DFT results

formula  space group  system  theory  remark  ΔEf [eV]
HfZr3S7Se  P3m1  neutral S vacancy (site 1 of 7), 36-atom cell, from the pure elements  optB88-vdW  doubtful: it includes the strain energy of another functional's geometry  3.87
SrAuZnSi2  I-4m2  neutral strontium vacancy (V_Sr), 25-atom simulation cell, with respect to the elemental phases  DFT-PBEsol  -  3.54
HfTa3V8  P3m1  neutral vanadium on the tantalum site (next to 1 Hf, 3 Ta and 12 V), 36-atom simulation cell, with respect to the elemental phases  DFT-r2SCAN  -  0.79
Ni5Zn4In  P4/mmm  neutral In-on-Ni antisite (site 3 of 3), 40-atom cell, from the pure elements  DFT-r2SCAN  -  1.46
ZrNi4Ag  F-43m  neutral silver on the nickel site (Ag_Ni), 24-atom simulation cell, with respect to the elemental phases  MS0  doubtful: it includes the strain energy of another functional's geometry  1.06
Mg8YZn4  C2/m  neutral magnesium vacancy (V_Mg) (site 2 of 4), 52-atom simulation cell, with respect to the elemental phases  DFT-PBEsol  doubtful  1.14
Ir2NiCu2Al3  Cmm2  neutral copper vacancy (V_Cu), 32-atom simulation cell, with respect to the elemental phases  TM  doubtful: it includes the strain energy of another functional's geometry  1.43
TiCoSi  P4/nmm  neutral titanium on the silicon site (Ti_Si), 24-atom simulation cell, with respect to the elemental phases  DFT (LDA)  doubtful: it includes the strain energy of another functional's geometry  2.74